DFT results

MACE-MPA-0 (machine-learned potential) run on Ga2In3YN6 (P3m1) finished: mean atomic volume = 12.3 Å³ per atom